aqueous-phase [Ir(CH₃N₅)(OH)(H₂O)₄]2+, octahedral, singlet, ligand bound by 1 ring N, protonated at ring N; ligand, in any protonation state: 5-aminotetrazolate by B3LYP-D4/C-PCM with no outer waters → bond distance between the iridium centre and the N donor in the ligand ring 2.015 Å, bond length R(Ir–OH) 2.013 Å, min. Ir–water bond length 2.067 Å, greatest iridium–oxygen bond length to an aqua ligand 2.127 Å